First-principles data

With r2SCAN+U, we obtain for InV3O9 (#15) a modulus of rigidity (G) of 21 GPa and an elastic modulus (E) of 52 GPa.
With DFT (r2SCAN), we obtain for chalcopyrite AgAlSe2 a modulus of rigidity (G) of 17.6 GPa and an elastic modulus (E) of 48.1 GPa.
Calculations on ordered CoGe0.5Si0.5 (#4) with DFT (r2SCAN) yield a modulus of rigidity (G) of 106 GPa and an elastic modulus (E) of 273 GPa.
Calculations on Na2LiCu(CO3)(PO4) (#11) with r2SCAN+U yield a modulus of rigidity (G) of 30 GPa and an elastic modulus (E) of 78 GPa.
Calculations on MgMn2S4 (I41/amd) with DFT (r2SCAN) yield a modulus of rigidity (G) of 24 GPa and an elastic modulus (E) of 65 GPa.
With DFT (r2SCAN), we obtain for ZrTi2N (#65) a modulus of rigidity (G) of 96 GPa and an elastic modulus (E) of 237 GPa.
Calculations on half-Heusler YPdSb (#216) with r2SCAN+rVV10 yield a modulus of rigidity (G) of 49 GPa and an elastic modulus (E) of 127 GPa.
Calculations on h-TiAl2 with DFT (r2SCAN) yield a modulus of rigidity (G) of 90 GPa and an elastic modulus (E) of 215 GPa.
With r2SCAN+rVV10, we obtain for Cu3AsTe4 (#121) a modulus of rigidity (G) of 22.1 GPa and an elastic modulus (E) of 59 GPa.
Calculations on Mo2N (#141) with DFT (r2SCAN) yield a modulus of rigidity (G) of 92 GPa and an elastic modulus (E) of 252 GPa. Experiment gives Mo2N (fcc, Fm-3m) a Young's modulus of 401 GPa (film, nanoindentation).
Calculations on chalcopyrite GaSb0.5As0.5 with DFT (r2SCAN) yield a modulus of rigidity (G) of 40 GPa and an elastic modulus (E) of 100 GPa.
Calculations on Zr2TiC3 (P-3m1) with DFT (r2SCAN) yield a modulus of rigidity (G) of 171.9 GPa and an elastic modulus (E) of 415 GPa.
With DFT (r2SCAN), we obtain for anti-ThCr2Si2-type La2BiO2 a modulus of rigidity (G) of 31 GPa and an elastic modulus (E) of 81 GPa.
Calculations on Sc5Bi4Se (R-3m) with DFT (r2SCAN) yield a modulus of rigidity (G) of 39 GPa and an elastic modulus (E) of 98 GPa.
Calculations on InGa2AlO6 (C2/c) with DFT (r2SCAN) yield a modulus of rigidity (G) of 79 GPa and an elastic modulus (E) of 207 GPa.
With r2SCAN+rVV10, we obtain for ScIn3S6 (#141) a modulus of rigidity (G) of 23 GPa and an elastic modulus (E) of 61 GPa.
Calculations on FeN (#216) with r2SCAN+rVV10 yield a modulus of rigidity (G) of 60 GPa and an elastic modulus (E) of 161 GPa.
Calculations on MnRu2Al3 (#123) with DFT (r2SCAN) yield a modulus of rigidity (G) of 112 GPa and an elastic modulus (E) of 273 GPa.
Calculations on V2IrC (#194) with DFT (r2SCAN) yield a modulus of rigidity (G) of 160 GPa and an elastic modulus (E) of 405 GPa.
With r2SCAN+U, we obtain for stoiberite (Cu5V2O10) a modulus of rigidity (G) of 36 GPa and an elastic modulus (E) of 90 GPa.
Calculations on BaS3 (#113) with r2SCAN+rVV10 yield a modulus of rigidity (G) of 26 GPa and an elastic modulus (E) of 65 GPa.
With DFT (r2SCAN), we obtain for double perovskite Sr2ScSbO6 (#14) a modulus of rigidity (G) of 88 GPa and an elastic modulus (E) of 224 GPa.
With r2SCAN+rVV10, we obtain for kröhnkite-type Na2Cd(SO4)2·2H2O a modulus of rigidity (G) of 20 GPa and an elastic modulus (E) of 53 GPa.
Calculations on MgRhSb (#216) with DFT-PBEsol yield a modulus of rigidity (G) of 37 GPa and an elastic modulus (E) of 99 GPa.